With GGA-PBEsol, we obtain for NiCd2Zn3O6 in R3, No. 146 (remark: without LO-TO splitting) a highest Γ-point phonon frequency of 511 cm^-1.

Calculations on Li6AgAuO2 in P-6m2, No. 187 with GGA-PBEsol (remark: without LO-TO splitting) yield a highest Γ-point phonon frequency of 691 cm^-1.

Calculations on WPd2Ag in P4/mmm, No. 123 (+0.75% biaxial strain in the (001) plane) with GGA-PBEsol (remark: without LO-TO splitting) yield a highest Γ-point phonon frequency of 213 cm^-1.

With GGA-PBEsol, we obtain for InZr3 in I4/mmm, No. 139 (remark: without LO-TO splitting) a highest Γ-point phonon frequency of 197 cm^-1.

With HSE, we obtain for La2CoGa in R3m, No. 160 (remark: without LO-TO splitting) a highest Γ-point phonon frequency of 204 cm^-1.

Calculations on MnSi4 in Im-3m with r²SCAN (remark: doubtful; without LO-TO splitting) yield a highest Γ-point phonon frequency of 524 cm^-1.

With MACE-MPA-0 (machine-learned potential), we obtain for LaGa2AlSb4 in C2/m (on the lattice of InGa2AlSb4) (remark: without LO-TO splitting) a highest Γ-point phonon frequency of 230 cm^-1.

Calculations on CdI2-type VI2 (+3% uniaxial strain along [1-100]) with r2SCAN+D3(BJ) (remark: without LO-TO splitting) yield a highest Γ-point phonon frequency of 205 cm^-1.

With PET-OMat-S (machine-learned potential), we obtain for CsLiSe in P42/mmc, No. 131 (remark: without LO-TO splitting) a highest Γ-point phonon frequency of 172 cm^-1.

With HSE, we obtain for KRbLaYTe4 in P2/m, No. 10 (-0.8% biaxial strain in the (001) plane) (remark: without LO-TO splitting) a highest Γ-point phonon frequency of 168 cm^-1.

With GGA-PBEsol, we obtain for t-HfO2 (-1% uniaxial strain along [110]) (remark: without LO-TO splitting) a highest Γ-point phonon frequency of 671 cm^-1. When unstrained HfO2 (monoclinic, P21/c) is measured, the highest zone-centre phonon is 774 cm⁻¹ (highest Raman-active mode, Raman spectroscopy).

Calculations on Zr2NbC2N in P-3m1 with PET-OMAD-S (machine-learned potential) (remark: without LO-TO splitting) yield a highest Γ-point phonon frequency of 626 cm^-1.